Simulation summary

orthorhombic ScSi(021) (space group Cmcm) (outer planes as cut: Si/Si/Sc/Sc at depths of 0.0/0.5/1.6/1.8 Å, axes: 4.0 × 9.9 × 3.7 Å) was studied in rev-vdW-DF2 (remark: not checked against measurements), where its workfunction equals 5.04 eV.
In the lab, WSi2 (I4/mmm) shows a work function of 4.7 eV (approximate mid-value of reported values). Within RPBE//rev-vdW-DF2, tetragonal WSi₂(100) (space group I4/mmm) (axes: 3.2 × 3.2 × 7.9 Å) (remark: not checked against measurements) is found to have a workfunction of 4.84 eV.
Ag(111) under 3% of biaxial compression was studied in RPBE, where its workfunction equals 4.24 eV.
In the lab, Al (α-Al, fcc, Fm-3m) shows a work function of 4.28 eV. Within r2SCAN+rVV10 on rescaled PBEsol geometries, the (501) surface of Al (space group Fm-3m) (unreconstructed, vicinal to (100)) (remark: not checked against measurements) is found to have a workfunction of 4.34 eV.
In experiments on Co (hcp, P63/mmc), the work function is 5 eV. Within LDA on rescaled PBEsol geometries, hexagonal Co(011̄4) (space group P6₃/mmc) (off-cut from (0001), not reconstructed) (remark: not checked against measurements) is found to have a workfunction of 4.87 eV.
Within RPBE on rescaled PBEsol geometries, the (501) surface of RuAl (space group Pm-3m) (unreconstructed, vicinal to Al-ended (100), lowest-energy edge termination in PBEsol at midway chemical potentials, whose least coordinated atom is Al with 6 neighbours, with 0.5 more Al atoms per period than the crystal and its terraces would have) (remark: not checked against measurements) is found to have a workfunction of 3.51 eV.
tetragonal NbAl₃(213) (space group I4/mmm) (outer planes as cut: Al/Al/Nb/Al at depths of 0.0/0.4/0.7/1.1 Å, axes: 3.8 × 3.8 × 8.6 Å) was studied in RPBE//rev-vdW-DF2 (remark: not checked against measurements), where its workfunction equals 4.04 eV.
In experiments on Ru (hcp, P63/mmc), the work function is 4.52 eV (photoelectric). Within LDA on rescaled PBEsol geometries, hexagonal Ru(303̄4) (space group P6₃/mmc) (vicinal surface without reconstruction, (101̄1) terraces ending in two closely spaced planes, edge termination most favoured by PBEsol, whose most undercoordinated atom is 7-coordinate Ru) (remark: not checked against measurements) is found to have a workfunction of 5.14 eV.